Simulation summary

Lu2AlGaN4 (C2/m) was studied in LDA (remark: doubtful), where its conduction-band effective mass equals 0.33 m₀. Ga₄AlAs₅ (No. 44) was studied in r²SCAN, where its conduction-band effective mass equals 0.07 m₀. Rb3Cd2Cl7 (I4/mmm) was studied in HISS+SOC, where its conduction-band effective mass equals 0.44 m₀. PbZnS₂ (No. 31) was studied in r²SCAN+SOC, where its conduction-band effective mass equals 0.57 m₀. K₂Ca₂BiAs (No. 99) was studied in GGA-PBEsol, where its conduction-band effective mass equals 0.19 m₀. Within r²SCAN, NaScS₂ (No. 164) is found to have a conduction-band effective mass of 0.95 m₀. Within HSE06+D3(BJ), ZrTiS4Br3Cl (P1) (remark: doubtful) is found to have a conduction-band effective mass of 2.60 m₀. Within r²SCAN+rVV10, Cs2AuCl (Cmcm) is found to have a conduction-band effective mass of 0.72 m₀. Within BLYP, Ca₂Cd₃ZnO₆ (No. 5) is found to have a conduction-band effective mass of 0.32 m₀. Within r²SCAN, K₂HfCl₂I₄ (No. 12) (remark: doubtful) is found to have a conduction-band effective mass of 1.22 m₀. Ag₄ZrTe₃S (No. 8) was studied in LDA, where its conduction-band effective mass equals 0.36 m₀. Y₂H₂Te₃Se (No. 6) was studied in rVV10, where its conduction-band effective mass equals 0.63 m₀. ScAlPAs (No. 9) was studied in GGA-PBEsol, where its conduction-band effective mass equals 2.04 m₀. Within r²SCAN, Al₂SnS (No. 122) is found to have a conduction-band effective mass of 0.33 m₀. Within LDA, Ca₃BiBrCl₂ (No. 123) is found to have a conduction-band effective mass of 0.39 m₀. AgGaGeS4 (I-4) was studied in SOGGA, where its conduction-band effective mass equals 0.27 m₀. Within EV93, PbCd₃SeTe₃ (No. 25) is found to have a conduction-band effective mass of 0.30 m₀. Within r²SCAN, RbAlTe₂ (No. 15) is found to have a conduction-band effective mass of 0.75 m₀. Within r²SCAN, CdZn₂SeTe₂ (No. 3) is found to have a conduction-band effective mass of 0.08 m₀. KLi₂As (No. 166) was studied in r²SCAN, where its conduction-band effective mass equals 0.24 m₀. Within r²SCAN, CuSc₂AsS₂ (No. 119) is found to have a conduction-band effective mass of 1.11 m₀. Within mBJ, CsBe₄As₃ (No. 123) is found to have a conduction-band effective mass of 0.39 m₀. Within HSE, PbSi₇C₈ (No. 160) is found to have a conduction-band effective mass of 0.49 m₀. TlSrSCl (R3m) was studied in TASK, where its conduction-band effective mass equals 1.24 m₀. BaB₂PbO₆ (No. 148) was studied in v2-sregTM, where its conduction-band effective mass equals 0.81 m₀. Within r²SCAN, NaSbTe₂ (No. 99) (remark: doubtful: the gap is so narrow that the bands may be inverted) is found to have a conduction-band effective mass of 0.08 m₀. Within SG4, RbNaMg2Sb2 (P4mm) is found to have a conduction-band effective mass of 0.14 m₀. Be₂Cd₂Se₃Te (No. 6) was studied in optB88-vdW, where its conduction-band effective mass equals 0.11 m₀. Cs₂NaLiS₂ (No. 115) was studied in r²SCAN (remark: doubtful), where its conduction-band effective mass equals 0.73 m₀. Within r²SCAN+rVV10, Cd₂TiO₄ (No. 12) is found to have a conduction-band effective mass of 0.40 m₀. Within TASK, Ag₂In₂TeSe₃ (No. 5) is found to have a conduction-band effective mass of 0.12 m₀. Within LDA, NaAgZnSnS₄ (No. 82) is found to have a conduction-band effective mass of 0.18 m₀.